Within transition-state theory on r²SCAN+rVV10 (no better than guessing on published processes), the initial uptake of (1-ethyl-1,4-cyclohexadiene)(ethylbenzene)ruthenium after the inhibitor bis(dimethylamino)dimethylsilane (100 Pa; a full layer wherever it stays) on bare TiN(100) versus amorphous SiO2 with 4.1 OH per nm² (p_precursor = 10 Pa) (remark: this method missed its lab check on sticking probabilities; first steps on ideal surfaces, not a film's selectivity; one patch of a glass that a learned potential made; the reference surface relaxed to a lower form; the slab has a lower form; this approach missed its lab check on selectivity; uptake on SiO2 is rough; uptake on TiN(100) is rough) is found to have a log10 of the uptake rate on TiN(100) over that on SiO2 at 150 °C of 3.5, a log10 of the uptake rate on TiN(100) over that on SiO2 at 250 °C of 3.0 and a log10 of the uptake rate on TiN(100) over that on SiO2 at 350 °C of 17.2.